DFT results

| Crystal | Symmetry | Method | Calculated bandgap [eV] | observed |
|---|---|---|---|---|
| gallium selenide Ga2Se3 | P-3m1, No. 164 | HSE06 | 0.14 | Ga2Se3 (phase not stated): band gap 2.0 eV |
| Ag2CdGeTe2Se2 | C2 | G0W0 with spin-orbit coupling | 0.53 | - |
| Cu2Al2Te3S | C2, No. 5 | HSE06 | 2.05 | - |
| SrY2S4 | Pnma | HSE06 | 2.76 | band gap 3.1 eV (orthorhombic) |
| magnesium mercury selenide MgHg2Se3 | Imm2, No. 44 | HSE06 | 0.97 | - |
| ordered Ta0.5Nb0.5S2 | Pmmn, No. 59 | r2SCAN+D4 | 0.19 | - |
| rubicline (RbAlSi3O8) | - | HSE06 | 6.83 | - |
| L12 YAl3 | Pm-3m, No. 221 | r2SCAN | 0.00 | - |
| Ti2Ru3Sn2 intermetallic | R3m, No. 160 | r2SCAN | 0.00 | - |
| zirconium aluminum carbide Zr4AlC2 | Cmcm, No. 63 | HSE06 | 0.00 | - |
| indium vanadium oxide InV2O5 | Cmcm, No. 63 | r2SCAN | 0.00 | - |
| hafnium tin oxide HfSnO4 | Cmmm, No. 65 | an optimally tuned hybrid with spin-orbit coupling | 4.87 | - |
| Li7O2Cl3 | I4/mmm, No. 139 | an optimally tuned hybrid | 8.15 | - |
| Mn(NO3)2 | Pa-3, No. 205 | HSE06 | 4.35 | - |
| Ba3Mn2RuO9 | R3m | HSE06 | 1.81 | - |
| magnesium antimonide Mg3Sb2 | P-3m1, No. 164 | HSE06 with spin-orbit coupling | 0.49 | band gap 0.82 eV (α, 298 K) |
| Sc5Pt2 intermetallic | Ibam, No. 72 | r2SCAN | 0.00 | - |
| niobium gallium carbide Nb5GaC2 | Immm, No. 71 | HSE06 | 0.00 | - |
| Si3Te4 | R-3m, No. 166 | HSE06 | 0.00 | - |
| Ag8Hg4CoGe3O16 | C2, No. 5 | HSE06 | 1.23 | - |
| La16Mo7O44(SO4) | Cm | HSE06 | 4.93 | - |
| CuCd2GaSe4 | I-42m | HSE06 | 1.36 | - |
| rock-salt CoO | Fm-3m, No. 225 | r2SCAN | 0.86 | - |
| yttrium chromium vanadium oxide Y8CrV7O32 | I-4, No. 82 | B3LYP | 2.76 | - |